crystal, symmetry, method, result
Sc2Rh2Al, Immm, r²SCAN, shear modulus 38.9 GPa; Young's modulus 106 GPa; Poisson ratio 0.37; density 6.12 g/cm³; hydrostatic bulk modulus 131 GPa; universal anisotropy index 1.9
GdCu3(OH)6Cl3, P-3m1, r²SCAN, hole mass (in the ab plane) 37 m_e; hole mass (along c) 46 m_e
PtInGe (platinum indium germanide), R-3m, r²SCAN, plasma frequency 6.47 eV; rms Fermi velocity 10.0 ×10⁵ m/s; resistivity times mean free path 12.2 ×10⁻¹⁶ Ω m²; lowest plasma frequency 6.38 eV; highest plasma frequency 6.51 eV; resistivity times mean free path along best axis 11.9 ×10⁻¹⁶ Ω m²
LaAcTh2As4 (lanthanum actinium thorium arsenide), P2/m, r2SCAN+rVV10, "electrons per atom (filled shells, La 5d) 2.0; electrons per atom (filled shells, La 4f) 0.2; band centre from the Fermi level (filled shells, La 4f) -2.03 eV; electrons per atom (filled shells, Ac 6d) 2.1; electrons per atom (filled shells, Ac 5f) 0.4; band centre from the Fermi level (filled shells, Ac 5f) -3.64 eV"
Ca2AgO2(AsO4), Cmc21, r²SCAN, field gradient Vzz (Ag) -6.16 ×10²¹ V/m²; field gradient's asymmetry (Ag) 0.35; field gradient Vzz (Ca) -1.21 ×10²¹ V/m²; field gradient's asymmetry (Ca) 0.90; quadrupole coupling size (Ca) 1.20 MHz; highest NQR line (Ca) 0.234 MHz
Sr3PdPt6B2 (strontium palladium platinum boride), R-3m, r²SCAN, resistivity times mean free path along worst axis 44.9 ×10⁻¹⁶ Ω m²
Ti-Ta-Pd-Cu compound TiTaPdCu, P4mm, r²SCAN, interband ε2 (0.5 eV) 23; interband ε2 (0.75 eV) 22; interband ε2 (1 eV) 25; interband ε2 (1.25 eV) 26; interband ε2 (1.5 eV) 34; interband ε2 (2 eV) 28
AlSiAsSe, P3m1, r2SCAN+rVV10, formation energy -0.5 eV/atom